DFT results

formula & symmetry & case & functional & result \\
\hline
CaRuO3 & - & (001) film, about 8 Å thick, with S for the outermost O & optPBE-vdW & average DOS within approximately ±0.2 eV of the Fermi level 0.702 states/eV per atom; spin polarization near E$_{F}$ -1.55 %; largest on-site spin moment 0.344 Bohr magnetons \\
tetragonal MnYSiN(100) surface & No. 129 & 3.6 Å thin film & DFT (r2SCAN) & average DOS within approximately ±0.2 eV of the Fermi level 0.680 states/eV per atom; spin polarization near E$_{F}$ -33.79 %; largest on-site spin moment 2.153 Bohr magnetons \\
monoclinic Zn$_{2}$Ca$_{3}$Si$_{4}$(010) surface & No. 12 & 8.2 Å thin film & DFT (LDA) & average DOS within approximately ±0.2 eV of the Fermi level 0.398 states/eV per atom \\
rhombohedral Sn$_{2}$Pd$_{4}$ScY(11$\bar{2}$0) surface & No. 166 & 11.6 Å thin film & DFT-PBEsol & average DOS within approximately ±0.2 eV of the Fermi level 0.498 states/eV per atom \\